{"formula": "ordered Mg0.5Cd0.25Zn0.25O", "sg": "P1", "case": "neutral V(Zn) (site 1 of 2), 32-atom simulation cell", "xc": "GGA-PBE", "total spin magnetic moment of the cell [μ_B]": 1.999, "largest atomic spin magnetic moment [μ_B]": 0.419}